Simulation summary

When Ca5SnSe6 in C2/m (at 600 K) is calculated with r2SCAN+rVV10, the phonon thermal conductivity is 2.2 W/mK, the κ_lat without phonon-isotope scattering is 2.3 W/mK, the phonon thermal conductivity κ_ph in grains of size 100 nm is 1.7 W/mK, the phonon thermal diffusivity D_ph is 1.4 mm²/s, the constant-volume volumetric heat capacity ρc_v is 1.57 MJ/(m³ K) and the C_v-weighted anharmonic phonon linewidth as % of frequency is 3.7.
We ran r2SCAN+rVV10 on Ba₄Te₃Se in Pmmm, no. 47 (T = 300 K) and found that its phonon thermal conductivity is 4.4 W/mK, its κ_lat without phonon-isotope scattering is 4.4 W/mK, its phonon thermal conductivity κ_ph in grains of size 100 nm is 3.1 W/mK, its phonon thermal diffusivity D_ph is 4.4 mm²/s, its constant-volume volumetric heat capacity ρc_v is 0.99 MJ/(m³ K) and its C_v-weighted anharmonic phonon linewidth as % of frequency is 1.3.
We ran r2SCAN+rVV10 on SnPdSe₃ in C2/m, no. 12 (T = 300 K) and found that its lattice thermal conductivity (κ_l) along [100] is 1.1 W/mK, its κ_L,b is 14 W/mK and its κ_lat (c axis) is 0.84 W/mK.
When RuNd₂NaO₆ in P2₁/c, no. 14 (T = 600 K) is calculated with r²SCAN, the lattice thermal conductivity (κ_l) along [100] is 1.7 W/mK, the κ_L,b is 1.9 W/mK and the κ_lat (c axis) is 1.6 W/mK.
When LaAlP₂O₈ in P3̄, no. 147 (T = 600 K) is calculated with r²SCAN, the lattice thermal conductivity (κ_l) along [100] is 2.2 W/mK, the κ_L,b is 2.2 W/mK and the κ_lat (c axis) is 1.5 W/mK.
When TaCuO₃F in P1̄, no. 2 (T = 300 K) is calculated with r²SCAN, the phonon thermal conductivity is 8.3 W/mK, the κ_lat without phonon-isotope scattering is 8.3 W/mK, the phonon thermal conductivity κ_ph in grains of size 100 nm is 5.4 W/mK, the phonon thermal diffusivity D_ph is 3.2 mm²/s, the constant-volume volumetric heat capacity ρc_v is 2.57 MJ/(m³ K) and the C_v-weighted anharmonic phonon linewidth as % of frequency is 1.7.
When AlScZnS₄ in Imma, no. 74 (T = 600 K) is calculated with r²SCAN, the phonon thermal conductivity is 3.7 W/mK, the κ_lat without phonon-isotope scattering is 3.7 W/mK, the phonon thermal conductivity κ_ph in grains of size 100 nm is 2.5 W/mK, the phonon thermal diffusivity D_ph is 1.8 mm²/s, the constant-volume volumetric heat capacity ρc_v is 2.08 MJ/(m³ K) and the C_v-weighted anharmonic phonon linewidth as % of frequency is 4.9.
We ran r2SCAN+rVV10 on GdNaSe₂ in R3̄m, no. 166 (T = 600 K) and found that its lattice thermal conductivity (κ_l) along [100] is 2.3 W/mK, its κ_L,b is 2.3 W/mK and its κ_lat (c axis) is 0.78 W/mK.
We ran r2SCAN+rVV10 on PrOI in P4/nmm (at 300 K) and found that its phonon thermal conductivity is 6.5 W/mK, its κ_lat without phonon-isotope scattering is 6.5 W/mK, its phonon thermal conductivity κ_ph in grains of size 100 nm is 4.6 W/mK, its phonon thermal diffusivity D_ph is 4.5 mm²/s, its constant-volume volumetric heat capacity ρc_v is 1.43 MJ/(m³ K) and its C_v-weighted anharmonic phonon linewidth as % of frequency is 1.2.
When BaHfGe2O7 in C2 (at 600 K) is calculated with r²SCAN, the phonon thermal conductivity is 2.2 W/mK, the κ_lat without phonon-isotope scattering is 2.2 W/mK, the phonon thermal conductivity κ_ph in grains of size 100 nm is 1.9 W/mK, the phonon thermal diffusivity D_ph is 0.83 mm²/s, the constant-volume volumetric heat capacity ρc_v is 2.64 MJ/(m³ K) and the C_v-weighted anharmonic phonon linewidth as % of frequency is 4.2.
When InHg₂AgTe₄ in I4̄2m, no. 121 (T = 300 K) is calculated with r2SCAN+rVV10, the lattice thermal conductivity (κ_l) along [100] is 0.68 W/mK, the κ_L,b is 0.68 W/mK and the κ_lat (c axis) is 0.55 W/mK.
We ran r²SCAN on Nb₅Si₃ in I4/mcm, no. 140 (T = 600 K) (remark: metallic, and in good metals electrons carry most of the heat; by r2SCAN, their part is 29 W/(m K) at 300 K; the lattice part leaves out scattering by electrons, so may be too high) and found that its phonon thermal conductivity is 6.2 W/mK, its κ_lat without phonon-isotope scattering is 6.2 W/mK, its phonon thermal conductivity κ_ph in grains of size 100 nm is 4.5 W/mK, its phonon thermal diffusivity D_ph is 2.5 mm²/s, its constant-volume volumetric heat capacity ρc_v is 2.51 MJ/(m³ K) and its C_v-weighted anharmonic phonon linewidth as % of frequency is 1.4.
When TaZrCrO₆ in P4₂nm, no. 102 (T = 300 K) is calculated with r2SCAN+U, the lattice thermal conductivity (κ_l) along [100] is 9.0 W/mK, the κ_L,b is 9.0 W/mK and the κ_lat (c axis) is 9.4 W/mK.
We ran r2SCAN+U on Fe₂Cs₃F₉ in P6₃/mmc, no. 194 (T = 300 K) and found that its lattice thermal conductivity (κ_l) along [100] is 0.81 W/mK, its κ_L,b is 0.81 W/mK and its κ_lat (c axis) is 0.98 W/mK.
We ran r2SCAN+rVV10 on TlBa₃Br in P2₁/m, no. 11 (T = 300 K) (remark: metallic, and in good metals electrons carry most of the heat; the lattice part leaves out scattering by electrons, so may be too high) and found that its phonon thermal conductivity is 0.50 W/mK, its κ_lat without phonon-isotope scattering is 0.50 W/mK, its phonon thermal conductivity κ_ph in grains of size 100 nm is 0.43 W/mK, its phonon thermal diffusivity D_ph is 0.53 mm²/s, its constant-volume volumetric heat capacity ρc_v is 0.94 MJ/(m³ K) and its C_v-weighted anharmonic phonon linewidth as % of frequency is 4.1.
We ran r2SCAN+U on Co₂LiO₄ in P2/m, no. 10 (T = 600 K) and found that its phonon thermal conductivity is 7.2 W/mK, its κ_lat without phonon-isotope scattering is 7.2 W/mK, its phonon thermal conductivity κ_ph in grains of size 100 nm is 6.2 W/mK, its phonon thermal diffusivity D_ph is 1.8 mm²/s, its constant-volume volumetric heat capacity ρc_v is 4.05 MJ/(m³ K) and its C_v-weighted anharmonic phonon linewidth as % of frequency is 7.7.
We ran r²SCAN on Al₄Gd₄O₁₁ in Pm, no. 6 (T = 300 K) and found that its phonon thermal conductivity is 7.2 W/mK, its κ_lat without phonon-isotope scattering is 7.3 W/mK, its phonon thermal conductivity κ_ph in grains of size 100 nm is 4.3 W/mK, its phonon thermal diffusivity D_ph is 2.5 mm²/s, its constant-volume volumetric heat capacity ρc_v is 2.86 MJ/(m³ K) and its C_v-weighted anharmonic phonon linewidth as % of frequency is 2.0.
When SiSe in Cmc2₁, no. 36 (T = 300 K) is calculated with r2SCAN+rVV10, the lattice thermal conductivity (κ_l) along [100] is 17 W/mK, the κ_L,b is 1.3 W/mK and the κ_lat (c axis) is 14 W/mK.
When B₈O in Pm, no. 6 (T = 600 K) is calculated with r²SCAN, the lattice thermal conductivity (κ_l) along [100] is 40 W/mK, the κ_L,b is 36 W/mK and the κ_lat (c axis) is 37 W/mK.
When CuTmB₅O₁₀ in Ibam, no. 72 (T = 300 K) is calculated with r²SCAN, the lattice thermal conductivity (κ_l) along [100] is 2.9 W/mK, the κ_L,b is 4.9 W/mK and the κ_lat (c axis) is 8.4 W/mK.
When Ru₂MgSr₆O₁₂ in C2/m, no. 12 (T = 600 K) is calculated with r²SCAN, the phonon thermal conductivity is 1.9 W/mK, the κ_lat without phonon-isotope scattering is 1.9 W/mK, the phonon thermal conductivity κ_ph in grains of size 100 nm is 1.7 W/mK, the phonon thermal diffusivity D_ph is 0.67 mm²/s, the constant-volume volumetric heat capacity ρc_v is 2.84 MJ/(m³ K) and the C_v-weighted anharmonic phonon linewidth as % of frequency is 7.0.
We ran r²SCAN on Ba2H3Br in P-3m1 (at 300 K) and found that its phonon thermal conductivity is 2.5 W/mK, its κ_lat without phonon-isotope scattering is 2.6 W/mK, its phonon thermal conductivity κ_ph in grains of size 100 nm is 2.2 W/mK, its phonon thermal diffusivity D_ph is 1.9 mm²/s, its constant-volume volumetric heat capacity ρc_v is 1.31 MJ/(m³ K) and its C_v-weighted anharmonic phonon linewidth as % of frequency is 3.7.
When Ga₄MnZnSe₈ in P4̄, no. 81 (T = 600 K) is calculated with r2SCAN+rVV10, the phonon thermal conductivity is 3.1 W/mK, the κ_lat without phonon-isotope scattering is 3.2 W/mK, the phonon thermal conductivity κ_ph in grains of size 100 nm is 2.0 W/mK, the phonon thermal diffusivity D_ph is 1.8 mm²/s, the constant-volume volumetric heat capacity ρc_v is 1.69 MJ/(m³ K) and the C_v-weighted anharmonic phonon linewidth as % of frequency is 1.9.
When Ba₃SeS₂ in P3̄m1, no. 164 (T = 600 K) is calculated with r2SCAN+rVV10, the lattice thermal conductivity (κ_l) along [100] is 2.2 W/mK, the κ_L,b is 2.2 W/mK and the κ_lat (c axis) is 2.5 W/mK.